Computed values

Calculations on a surface Hf atom (bonded to 7 O; 1.6 Å below the adsorbate-free surface's top heavy atom) beside reacted HF (split into F (on Hf) and H (on O)) on hydroxylated monoclinic HfO2(-111), with 2.3 terminal OH and 2.3 bridging OH per nm² (coverage 0.76 per nm²) with r2SCAN+rVV10 (remark: other products may be lower) yield a shortest bond length Hf-O of 2.05 Å and a longest bond length Hf-O of 2.27 Å.